Simulation summary

Q: What does HSE06 on r2SCAN geometries give for an O atom (neighbours Ga at 1.87 Å (which has 4 O), Zn at 2.04 Å (4 O), In at 2.25 Å (6 O), In at 2.25 Å (5 O); 3.89 Å from the defect) at an O vacancy holding one H (charge -1; as H on metal; the missing O was bonded to 2 In and 2 Zn; nearest metals Zn at 2.1 Å, In at 2.2 Å, In at 2.3 Å, Zn at 2.3 Å and Ga at 3.4 Å) in low-density amorphous structure of InGaZnO<sub>4</sub> at 5.24 grams per cubic centimetre (remark: such values missed their lab check; a learned potential made the glass; it may ionize in a larger cell; metals trap two of the electrons, and in HSE06 such forms are almost never as stable as charge +1)?
A: The ¹⁷O C_Q is -1.60 MHz and the asymmetry η<sub>Q</sub> of the quadrupole coupling tensor is 0.76.